{"compound": "(0001)-oriented wurtzite Al₀.₆₇Sc₀.₃₃N between shorted (111)-oriented platinum electrodes", "system": "8 cation planes thick, ordered alloy with zigzag chains of the rarer cation, fcc Pt strained to fit the film, abrupt single-domain model, polarized from bottom to top, with one added N atom in the bottom electrode, one per 55 Å², neutral cell", "method": "spin-polarized r²SCAN+rVV10 on geometries relaxed without spin", "remark": "not checked against measurements", "formation energy of the added N (relative to N2 at 0 K, uncorrected) [eV]": 0.93}
{"compound": "shorted parallel-plate capacitor made of (0001)-oriented WZ Al₀.₆₇Sc₀.₃₃N and (111)-oriented, titanium-terminated TiN electrodes", "system": "8 cation planes thick, ordered alloy with zigzag chains of the rarer cation, rock-salt TiN strained to fit the film, abrupt single-domain model, polarized from bottom to top, with one added N atom in the layer of cation plane 4 from the bottom, one per 55 Å², neutral cell", "method": "r²SCAN+rVV10", "remark": "not checked against measurements; the electrode is strained by up to 5.6%", "formation energy of the added N (relative to N2 at 0 K, uncorrected) [eV]": 2.46, "number of electrons that the defect gives the bottom electrode's own atoms (Bader)": -0.18, "number of electrons that the defect gives the top electrode's own atoms (Bader)": -0.04, "Bader charge of the added N [e]": -1.35}